DFT results

## amorphous Ge<sub>38</sub>Te<sub>22</sub>Se<sub>40</sub> (at.%)
r2SCAN+rVV10 results
remark: a learned potential made the glass
density ρ: 4.70 g cm⁻³

## amorphous TiO<sub>2</sub>–La<sub>2</sub>O<sub>3</sub> (86.4 mol% TiO<sub>2</sub>, 13.6 mol% La<sub>2</sub>O<sub>3</sub>)
r2SCAN+rVV10 results
remark: a learned potential made the glass
density ρ: 4.590 g cm⁻³
E-modulus: 103.241 GPa
average cation coordination: 6.078
average distance between bonded atoms: 2.117 Å
per-atom formation energy: -3.455 eV per atom

## amorphous Fe55P24Co21
r2SCAN results
remark: a learned potential made the glass
density ρ: 7.31 g cm⁻³

## amorphous Al<sub>2</sub>O<sub>3</sub>–TeO<sub>2</sub> (26.6 mol% Al<sub>2</sub>O<sub>3</sub>, 73.4 mol% TeO<sub>2</sub>)
r2SCAN+rVV10 results
remark: a learned potential made the glass
density ρ: 4.67 g cm⁻³

## amorphous Ge<sub>37</sub>Te<sub>56</sub>Se<sub>7</sub> (at.%)
r2SCAN+rVV10 results
remark: a learned potential made the glass
density ρ: 5.331 g cm⁻³
E-modulus: 24.013 GPa
CN_avg: 2.753
average distance between bonded atoms: 2.649 Å
per-atom formation energy: 0.027 eV per atom

## amorphous In<sub>2</sub>O<sub>3</sub>–SiO<sub>2</sub> (80.2 mol% In<sub>2</sub>O<sub>3</sub>, 19.8 mol% SiO<sub>2</sub>)
r2SCAN+rVV10 results
remark: a learned potential made the glass
density ρ: 6.400 g cm⁻³
E-modulus: 100.589 GPa
average cation coordination: 5.455
average distance between bonded atoms: 2.118 Å
per-atom formation energy: -1.919 eV per atom

## amorphous W<sub>60</sub>Si<sub>40</sub>
r2SCAN results
remark: a learned potential made the glass
density ρ: 13.586 g cm⁻³
CN_avg: 12.06
average distance between bonded atoms: 2.766 Å
per-atom formation energy: 0.116 eV per atom

## amorphous As<sub>5</sub>Te<sub>80</sub>Se<sub>15</sub> (at.%)
r2SCAN+rVV10 results
remark: a learned potential made the glass
density ρ: 5.55 g cm⁻³